Calculated properties

Formula	Symmetry	System	Theory	Remark	Result
gas-phase ligand-exchange reaction SiH3N(CH3)2 + SiH2Cl2 → SiH3Cl + SiH2ClN(CH3)2	-	-	PW6B95-D3(BJ)//ωB97X-D3(BJ)	not checked against measurements	activation enthalpy at 298 K (from separated reactants, singlet path) 32.8 kJ/mol
Mo(110) (clean surface)	-	reaction MoOF4 → MoOF3* + F* at a full inhibitor layer of (dimethylamino)trimethylsilane (bound by SiMe3(NMe2) → SiC5H14N* + ½ H2; 2.0 per nm²), less one molecule per cell,, 1.54 nm² cell, gas at 10 Pa	transition-state theory on optB88-vdW//r2SCAN+rVV10	not checked against measurements; an upper limit; with estimated vibrations	log10 of the net rate per site in s⁻¹, ignoring competing reactions (250 °C) 4.2; log10 of the net rate per site in s⁻¹, ignoring competing reactions (400 °C) 4.2; log10 of the net rate per site in s⁻¹, ignoring competing reactions (550 °C) 4.1
H–Si(100)(2×1) with one Si–H bond per dimer atom	-	band of the symmetric C-H stretch of CH3 bonded to N (4 modes per cell) at the reacting site after the step Si-H* + HfCp(NMe2)3 → Si-Hf(C5H5)(NMe2)2* + HNMe2, 1.2 nm² cell	r2SCAN+rVV10	not checked against measurements; this method's intensities are noisy on Si and Ge, and weak ones by twofold or more; the product may have lower forms	infrared intensity (per cell, field normal to the surface) 59 km/mol
wurtzite AlN with Dy on 4.17% of the cation sites	-	stress-free, one quasi-random Al46Dy2N48 cell, single domain	DFT (PBEsol)	the same calculation in r2SCAN+rVV10 missed its lab check	piezoelectric constant d33 7.0 pm/V; piezoelectric constant d31 -2.9 pm/V; piezoelectric constant d15 -3.5 pm/V; piezoelectric constant d33,f of a clamped film (along c) 5.00 pm/V
NaCl-type ZnO with Cd substituting 16.7% of the cations	-	stress-free, one quasi-random Zn40Cd8O48 cell	HSE06 on r2SCAN+rVV10 geometries	not checked against measurements	highest filled level relative to the wurtzite phase's (aligned at the anions) 0.22 eV; lowest empty level relative to the wurtzite phase's (aligned at the anions) 0.13 eV
Y_Hf–V_O complex at the 180° (010) domain wall in orthorhombic Pca2_1 Hf0.5Zr0.5O2	-	with the tetragonal pattern kept and the polar layers in register, cations ordered in planes that alternate along c, charge +1, defect at (0, 0, 0) and (0.25, -0.25, -0.25) of the non-polar parent's cell, 3-fold O site, one defect per 53 Å² of wall	LDA on r2SCAN+rVV10 geometries	not checked against measurements; uncorrected for its images' field, which can attract the wall; the defect changes its form as the wall passes	size of its energy difference between the two domains 0.052 eV
the 180° domain wall on (010) in polar orthorhombic (Pca21) Hf0.5Zr0.5O2	-	with the tetragonal pattern reversed and the polar layers in register, which is locally Pbca, cations ordered in planes that alternate along c, at +2% biaxial strain across the polar axis	LDA on r2SCAN+rVV10 geometries	not checked against measurements	wall energy -2.5 mJ/m²; barrier for the whole wall to move one step (with oxygen staying in its cation tetrahedron) 623.6 mJ/m²
wz-GaN:Ca,Sn with 25% Ca and 25% Sn as percentages of all cation sites	-	stress-free, one quasi-random Ga24Ca12Sn12N48 cell	r2SCAN+rVV10	-	effective coordination number of Ga 3.9; mean bond length of Ga 1.967 Å; effective coordination number of Ca 4.0; mean bond length of Ca 2.298 Å; effective coordination number of Sn 3.9; mean bond length of Sn 2.067 Å
a free-standing (001) film of 10 cation layers cut from rutile (P42/mnm) TiO2	-	2×2 cell, with 2 H2O taken up on each face per 84 Å² cell	PBEsol on r2SCAN+rVV10 geometries	not checked against measurements; these methods wrongly put other TiO2 phases below rutile	energy relative to the bulk rutile (P42/mnm) phase and free H2O at 0 K 218.3 meV per cation
TiN (100), bare	-	reaction Ru(EtCp)(dmpd) → Ru(EtCp)* + dmpd* (Ru(EtCp)(dmpd) = (2,4-dimethylpentadienyl)(ethylcyclopentadienyl)ruthenium) at a full inhibitor layer of aniline (bound by aniline → C6H6N* + ½ H2; 4.5 per nm²), 1.78 nm² cell, gas at 10 Pa	transition-state theory on optB88-vdW//r2SCAN+rVV10	not checked against measurements; a surface atom is drawn up, over an unknown barrier; from a constrained structure, not a true saddle; its electronic state is in doubt; with estimated vibrations	log10 of the rate constant of the reaction from the adsorbed state in s⁻¹ (250 °C) -47.7
aqueous oxidation of the Si-Si bond of SiH2(OH)-SiH2BH3⁻ (a cluster model of boron-doped silicon) by peracetic acid	-	3 further explicit waters, etchant at 1 mol/L, an alternative to the lowest path found, one-step oxidation	LC-ωPBE-D3(BJ)/SMD//B3LYP-D4	this method missed its lab check	Gibbs energy barrier at 25 °C (largest rise from the reactants or any minimum reached first) 127.5 kJ/mol
Ir-substituted W(110) (one host atom replaced in the top layer)	-	-	rev-vdW-DF2	this method missed its lab check on pure metals	substitution energy (Ir taken from solid Ir, W returned to solid W) -0.57 eV; segregation energy (from the like site 4.4 Å deep, negative if this site is favored) -1.26 eV
bare Ru(0001) slab	-	C atom (bonded to 4 C) of intact adsorbed tBuCOOH, coverage 0.99 per nm²	RPBE ΔSCF on r2SCAN+rVV10 geometries	not checked against measurements; the hole is probably overscreened in this small cell; a charge-transfer final state, so the main line may lie higher	core-level C 1s binding-energy shift (relative to C bonded to 4 C in gaseous tBuCOOH, after adding the adsorbate-free surface's work function) -0.49 eV
O vacancy with added N near the interface of orthorhombic Hf0.5Zr0.5O2(100) on amorphous SiO2	-	0.3 Å into the orthorhombic Hf0.5Zr0.5O2 from interface 1	hybrid DFT (HSE06)	one site in one model	net spin moment (charge state 0) 1 μB; length of the N atom's shortest bond, to Si (charge state 0) 1.693 Å; intrinsic atomic orbital (IAO) charge of the N atom (charge state 0) -0.74 e; largest Hirshfeld spin of one atom, on N (charge state 0) 0.72 μB
gaseous MoO3	-	name: molybdenum trioxide	r2SCAN-D4//ωB97X-D3(BJ)	not checked against measurements	vertical ionization energy 11.27 eV; vertical electron affinity 2.84 eV; adiabatic electron affinity 3.04 eV; anion vertical detachment energy 3.22 eV
the gas-phase dissociative ionization e⁻ + CH2FCH=CH2 → CH2FCCH2 + H⁺ + 2 e⁻	-	parent molecule: 3-fluoropropene	CCSD(T)//ωB97X-D3(BJ)	-	thermochemical threshold energy at 0 K 18.26 eV
hydroxylated m-HfO2(-111) slab with 2.3 singly coordinated and 2.3 bridge-bonded OH groups per nm² of surface	-	surface O atom (bonded to 3 Hf, and to Ru of the adsorbate; 1.4 Å below the adsorbate-free surface's top heavy atom; one of 2 alike) beside the adsorbed product of the step O-H* + Ru(EtCp)2 → O-Ru(EtCp)* + EtCpH, coverage 0.76 per nm²	HSE06 ΔSCF on r2SCAN+rVV10 geometries	its lab check passed, but had no case like this; the product may have lower forms	core-level O 1s binding energy (from the vacuum level of the adsorbate-free surface, calibrated to one measured line) 535.12 eV; core-level O 1s binding-energy shift (relative to the substrate's own line) -0.07 eV
α-quartz silicon(IV) oxide	#154	V(O) defect, net spin 1 μB at charge +1 and 0 μB at charge 0, in a metastable form at charge +1	DFT (r2SCAN)	one charge is never the lowest (negative U); from an extrapolated curve; such barriers missed their lab check, and real ones can be far lower	Marcus capture barrier (electron capture at charge +1) 2.15 eV; classical capture barrier from the configuration-coordinate curves (hole capture at charge 0) 0.11 eV; Marcus capture barrier (hole capture at charge 0) 0.15 eV
unsupported (001) nanosheet comprising 4 cationic layers of orthorhombic Pca21-ZrO2	-	polar axis c, 1×2 cell, with 1 × (O²⁻ added on the positive face and O²⁻ taken off on the negative face) per 53 Å² cell	r2SCAN+rVV10	not checked against measurements; it may have no barrier to the lower form; rough, as the bare film leaves this phase; only metastable	energy change from the bare film (per pair of charges put on the faces, negative if favorable) 2.532 eV
the reaction Ir(cod)(Cp)* + O* → Ir(cyclo[CCHCHCHCH])(cod)* + OH* on Ir(111)	-	cod: 1,5-cyclooctadiene	RPBE//rev-vdW-DF2	this method puts whole depositions too far uphill	reaction energy (each species adsorbed separately) -1.64 eV
surface reaction CNH(ads) → CN(ads) + H(ads) on C49-TiSi2(021) with Si termination (lattice parameters a < c < b)	-	-	rev-vdW-DF2	this method missed its lab check	activation barrier from the adsorbed reactant 1.03 eV
hydrogen-passivated silicon (110) surface outside the reaction site	-	reaction SiH2Cl2(g) → SiHCl2* + H* (dissociative adsorption; SiHCl2 goes to the Ge atom and H to the Si atom) at two bonded surface atoms (bare Si and bare Ge), 1.25 nm² cell	r2SCAN+rVV10	this method missed its lab check on barriers	activation barrier (from the adsorbed state) 0.34 eV; transition-state energy (relative to the separated reactants) -0.06 eV; reverse barrier 2.11 eV; overall barrier (largest rise from any state to a later one) 0.34 eV
the reaction Al(N(CH3)2)I* → Al(N(CH3)2)* + I* on Al-terminated θ-CuAl2(001)	-	-	harmonic transition-state theory on r2SCAN+rVV10//rev-vdW-DF2	the same calculation in rev-vdW-DF2 missed its lab check on barriers; the surface itself rearranges	log10 of the forward rate constant in s⁻¹ (200 °C) 6.0; log10 of the forward rate constant in s⁻¹ (300 °C) 7.1; log10 of the forward rate constant in s⁻¹ (400 °C) 7.9; log10 of the backward rate constant in s⁻¹ (300 °C, per site at unit coverages) 10.1
amorphous In-Ga-Zn-O (In:Ga:Zn = 2:1:2)	-	O atom (bonded to 3 In; 3.70 Å from the defect) at an O vacancy holding one H (charge +1; as H on metal; the missing O was bonded to 1 In and 2 Ga; nearest metals Ga at 2.1 Å, Ga at 2.4 Å, In at 2.7 Å, Zn at 3.2 Å and Zn at 3.2 Å)	LAK on r2SCAN geometries	such values missed their lab check; a learned potential made the glass	quadrupole coupling C_Q of ¹⁷O 3.64 MHz
the aqueous cleavage of the Si-O bond of Si(OH)2-O in the ring Si(OH)2O(SiH2O)4 (a cluster model of SiO2) by water (helped by H3PO4)	-	3 further explicit waters, etchant at 1 mol/L, a second alternative to the lowest path found, associative path	ωB97M-V/SMD//B3LYP-D4	this method missed its lab check	Gibbs energy barrier at 25 °C (largest rise from the reactants or any minimum reached first) 94.8 kJ/mol
rocksalt MgO with 3 Mg replaced by Be in a supercell of 16 formula units	-	lowest arrangement found, stress-free, space group Cm, pseudocubic axes a ≤ b ≤ c	PBEsol on r2SCAN+rVV10 geometries	not checked against measurements	mean Born effective charge of O along a -1.94 e; mean Born effective charge of O along b -1.94 e; mean Born effective charge of O along c -1.94 e
w-Al0.75Sc0.25N:Y with Y at 8.33% of cation sites	-	stress-free, one quasi-random Al32Sc12Y4N48 cell	DFT (LDA)	-	longitudinal sound speed along c at open circuit 8.49 km/s
amorphous Al2O3 with 7.2 OH groups/nm²	-	surface Al atom (bonded to 4 O, and to N of the adsorbate; 1.7 Å below the adsorbate-free surface's top heavy atom) beside intact adsorbed SiMe2(NMe2)2, coverage 0.90 per nm²	HSE06 ΔSCF on r2SCAN+rVV10 geometries	its lab check passed, but had no case like this; one small patch, and a learned potential made the glass; the surface is metastable, as it has a lower form; its calibration, in a metal, may not carry over	core-level Al 2p3/2 binding energy (from the vacuum level of the adsorbate-free surface, calibrated to one measured line) 79.95 eV
(0001)-oriented β-Si3N4 with surface concentrations of 6.0 × 10¹⁴ NH2/cm² and 6.0 × 10¹⁴ NH/cm²	-	In atom (in C2H6In; bonded to 2 C, and to 2 N of the surface) of the adsorbed product of the step N-H* + InMe3 → N-InMe2* + CH4, coverage 0.67 per nm²	r2SCAN+rVV10	the product may have lower forms	shortest bond length In-C 2.19 Å; longest bond length In-C 2.21 Å; shortest bond length In-N (to the surface) 2.17 Å; longest bond length In-N (to the surface) 2.41 Å; height above the adsorbate-free surface's top heavy atom 0.5 Å
aqueous-phase Si–N bond breaking by H3PO4 in silicon nitride modeled by the Si(NH2)2F-NHSiH3 cluster	-	1 further explicit water, etchant at 1 mol/L, an alternative to the lowest path found, associative path	ωB97M-V/SMD//B3LYP-D4	this method missed its lab check; ωB97M-V's Si-N barriers are far below those from measured etch rates	Gibbs energy barrier at 25 °C (largest rise from the reactants or any minimum reached first) 42.5 kJ/mol
the Al adatom on Al-terminated P21/m AuAl(001)	-	ideal cut, lowest-energy termination, cell with β = 92°	r2SCAN + transition-state theory with r2SCAN vibrations	this method missed its lab check on pure metals' adatoms; its lowest form is Al on Au's site plus Au adatom; may include the magnetism of the slab's underside; this ideal face wouldn't be stable in equilibrium	log10 of the defect's own diffusion coefficient in cm²/s at 300 °C (across [010]) -7.4
reaction CoCl(CO)2(g) + e⁻ → Co(CO)2(g) + Cl⁻(g)	-	-	r2SCAN-D4//ωB97X-D3(BJ)	not checked against measurements; the double hybrid and the other functionals disagree	thermochemical threshold energy at 0 K 0.33 eV